First-principles data

Formula; Space group; Case; Functional; Remark; Result
a-InGaZnO (In:Ga:Zn = 1:3:2); -; "O atom (bonded to 2 Ga and 1 Zn; 3.03 Å from the defect) at interstitial H (charge -1; as a hydroxyl; nearest metals Ga at 2.4 Å, Zn at 2.5 Å, Zn at 2.5 Å, Zn at 2.7 Å and Ga at 2.7 Å)"; DFT (r2SCAN); "not checked against measurements; a learned potential made the glass; metals trap two of the electrons, and in HSE06 such forms are almost never as stable as charge +1; includes a lasting rearrangement of the glass; without the cell's charged background, about 0.2 eV higher per unit of positive charge; with the core hole its sign may differ"; "O 1s binding energy shift in the initial-state approximation, relative to the O mean in the pristine film 0.32 eV; initial-state ΔBE(O 1s) vs. the same atom without the defect -0.04 eV"
monoclinic HfO2; P21/c; Ti on Hf's site, neutral, 1e20 defects/cm³; r2SCAN + T-matrix and Boltzmann transport; "this method missed its lab check; the host's anharmonic force constants fit less well than usual"; "mean rate of pure mass-difference scattering of phonons by defects at 1.5 THz 0.56 ns⁻¹; mean rate of pure mass-difference scattering of phonons by defects at 2 THz 1.8 ns⁻¹; mean rate of pure mass-difference scattering of phonons by defects at 3 THz 11 ns⁻¹; mean rate of pure mass-difference scattering of phonons by defects at 4 THz 35 ns⁻¹; mean rate of pure mass-difference scattering of phonons by defects at 6 THz 49 ns⁻¹; mean rate of pure mass-difference scattering of phonons by defects at 8 THz 27 ns⁻¹"